Computed values

[r²SCAN+rVV10] pristine Mo(110), reaction AlCl3 → AlCl2* + Cl* at a full inhibitor layer of aniline (bound by aniline → C6H6N* + ½ H2; 2.6 per nm²), 1.54 nm² cell (remark: the inhibitors move aside, over an unknown barrier): transition-state Bader charge of the reacting Al atom = 2.02 e, transition-state Bader charge of the reacting Cl atom = -0.72 e
[r²SCAN+rVV10] a-Al2O3 with 7.2 F/nm², reaction RuCp2 → Ru(C5H5)* + C5H5* (RuCp2 = bis(cyclopentadienyl)ruthenium), 1.11 nm² cell (remark: a structure isn't fully relaxed; one patch of a glass that a learned potential made; the slab has a lower form): transition-state Bader charge of the reacting Al atom = 2.56 e, transition-state Bader charge of the reacting F atom = -0.93 e, transition-state Bader charge of the reacting Ru atom = 0.84 e
[r²SCAN+rVV10] pristine W(110), reaction AlCl3 → AlCl2* + Cl* at a full inhibitor layer of butanethiol (bound by BuSH → C4H9S* + ½ H2; 6.1 per nm²), less one molecule per cell,, 1.48 nm² cell (remark: the inhibitors move aside, over an unknown barrier; the reference layer relaxed to a lower form): transition-state Bader charge of the reacting Al atom = 1.78 e, transition-state Bader charge of the reacting Cl atom = -0.67 e